Simulation summary

According to r²SCAN+rVV10, monoclinic ZrS<sub>2</sub>Cl<sub>2</sub> (C2/m) has an energy above hull of 0.0 meV/atom, a cohesive energy of 4.62 eV/atom and a density of 3.22 g/cm³.
According to DD-RSH-CAM, interstitial H in tetragonal Zn<sub>5</sub>TeSe<sub>4</sub> (I-4m2) has a transition level above valence band (+1/-1) of 1.63 eV and a transition level below conduction band (+1/-1) of 0.98 eV.